Simulation summary

When Ga3AsSb2 (space group P3m1) (at 6 GPa) is calculated with r2SCAN, the change in cell volume is -8.189 %.

We ran HSE06+D3 on PCl$_{3}$ (space group P6$_{3}$) (at 1.5 GPa) and found that its change in cell volume is -18.36 %.

We ran r2SCAN on chalcopyrite ZnSnP$_{2}$ (space group I$\bar{4}$2d) (at 3 GPa) and found that its change in cell volume is -3.641 %.

When CsNaLiTaS$_{4}$ (space group I$\bar{4}$) (at 4 GPa) is calculated with r2SCAN, the change in cell volume is -11.62 %.

We ran r2SCAN on wurtzite CdSe (space group P63mc) (at 6 GPa) and found that its change in cell volume is -8.912 %.

We ran HSE06 on CdMg$_{2}$S$_{2}$Se (space group R3m) (at 8 GPa) and found that its change in cell volume is -10.87 %.

We ran r2SCAN on α-B (at 10 GPa) and found that its change in cell volume is -4.202 %.

We ran r2SCAN+D3(BJ) on TiPt2S2Se4 (space group P3m1) (at 1 GPa) and found that its change in cell volume is -3.138 %.

We ran r2SCAN on MgZnO$_{2}$ (space group I4$_{1}$/amd) (at 5 GPa) and found that its change in cell volume is -2.605 %.

We ran r2SCAN+rVV10 on 3R-MoTe$_{2}$ (at 1.5 GPa) and found that its change in cell volume is -3.790 %.

When InGa6P7 (space group R3m) (at 2 GPa) is calculated with r2SCAN, the change in cell volume is -2.246 %.

When Al$_{2}$PAs (space group P$\bar{4}$m2) (at 4 GPa) is calculated with r2SCAN, the change in cell volume is -4.278 %.